Sr2ZnO2I2 (space group C2/m) | HSE | calculated widest DOS gap near the Fermi level E_F: 4.262 eV | calculated HOMO-LUMO gap: 4.262 eV
YRu2Zn2C (space group P4/mmm), In substituting for Zn, 25% In | HSE12s | density of states within about 0.4 eV of the Fermi energy: 0.301 states/eV per atom
K3CaHP2O8 (space group C2/m), Si substituting for P, 1 in 8 | r²SCAN | cell spin magnetic moment: 1 μB | largest on-site spin moment: 0.245 μB
Ga2S4Sb (space group I4/m, #87), arsenic substituting for antimony, substituted fraction x = 1/4 | r²SCAN (remark: doubtful: the average over energy may be far from the value at the Fermi level itself, and can even change the other way) | density of states within about 0.4 eV of the Fermi energy: 0.379 states/eV per atom